{"formula": "SnTiS4", "case": "2D sheet, uniaxial strain εxx = +1.5%, x ∥ shortest lattice vector", "xc": "PBE", "ionisation energy [eV]": 6.5}
{"formula": "Pb2SSe", "case": "sheet", "xc": "rSCAN", "remark": "doubtful", "ionisation energy [eV]": 4.5}
{"formula": "GaIn5Se6", "case": "2D sheet, under an in-plane biaxial strain of +0.75%", "xc": "r2SCAN", "remark": "doubtful", "ionisation energy [eV]": 6.1}
{"formula": "Bi2SbAsSe3Te3", "case": "2D sheet", "xc": "PBE", "remark": "doubtful", "ionisation energy [eV]": 5.4}
{"formula": "ZrSSe", "case": "2D sheet, under an in-plane biaxial strain of +2%", "xc": "r2SCAN", "remark": "doubtful", "ionisation energy [eV]": 6.3}
{"formula": "SbCl3", "case": "2D sheet", "xc": "HSE06", "ionisation energy [eV]": 7.7}
{"formula": "ordered ZrS0.5Se1.5", "case": "2D sheet", "xc": "PBE", "ionisation energy [eV]": 6.4}
{"formula": "Sb2STe2", "case": "sheet, -1.2% biaxial strain in its plane", "xc": "PBE0@PBE", "ionisation energy [eV]": 5.8}